Computed values

With LAK on r2SCAN geometries, we obtain for a Zn atom (bonded to 4 O at 1.93 to 2.12 Å) in a-InGaZnO (In:Ga:Zn = 1:1:4) (quenched sample no. 2, free of defects) (remark: such values missed their lab check; a learned potential made the glass; the sign means little, as η is near 1) a quadrupole coupling C_Q of ⁶⁷Zn of 19.6 MHz.
Calculations on a Zn atom (bonded to 4 O; 3.99 Å from the defect) at interstitial H (charge -1; as a hydroxyl; nearest metals Zn at 2.6 Å, In at 2.7 Å, In at 2.7 Å, Ga at 3.0 Å and Ga at 3.3 Å) in amorphous InGaZnO4 of low density (5.24 g/cm³) with HSE06 on r2SCAN geometries (remark: such values missed their lab check; a learned potential made the glass; metals trap two of the electrons, and in HSE06 such forms are almost never as stable as charge +1; includes a lasting rearrangement of the glass) yield a quadrupole coupling C_Q of ⁶⁷Zn of -23.8 MHz.
With DFT-r2SCAN, we obtain for a Zn atom (bonded to 4 O; 3.62 Å from the defect) at an O vacancy holding one H (charge -1; as H on metal; the missing O was bonded to 3 In; nearest metals In at 2.1 Å, In at 2.1 Å, In at 2.3 Å, In at 3.5 Å and Zn at 3.5 Å) in indium zinc oxide (amorphous, 1 In per 5 Zn) (remark: such values missed their lab check; a learned potential made the glass; it may ionize in a larger cell; metals trap two of the electrons, and in HSE06 such forms are almost never as stable as charge +1) a quadrupole coupling C_Q of ⁶⁷Zn of -15.5 MHz and a field-gradient asymmetry η of 0.81.
Calculations on a Zn atom (bonded to 4 O; to 3 O without the defect; 3.30 Å from the defect) at an O vacancy (charge +2; the missing O was bonded to 2 Ga and 1 Zn; nearest metals Ga at 1.7 Å, Zn at 1.9 Å, Ga at 1.9 Å, Zn at 3.3 Å and In at 3.3 Å) in a-InGaZnO (In:Ga:Zn = 1:1:2) with LAK on r2SCAN geometries (remark: such values missed their lab check; a learned potential made the glass; the structure isn't a minimum in HSE06; includes a lasting rearrangement of the glass) yield a quadrupole coupling C_Q of ⁶⁷Zn of 11.4 MHz.